Simulation summary

- unsupported (101) nanosheet comprising 8 cationic layers of orthorhombic Pca21-HfO₂, P ∥ c, 1 HF(ads) per face, 36 Å² cell: r2SCAN on r2SCAN+rVV10 geometries (remark: not checked against measurements; includes the effect of the field from its faces' net charge; it may have no barrier to the lower form; only metastable) surface excess energy per unit area relative to the parent crystal and gaseous HF at 0 K, averaged over both sides 0.767 J m-2, energy with respect to the bulk monoclinic (P21/c) phase and isolated HF at 0 K 279.5 meV per cation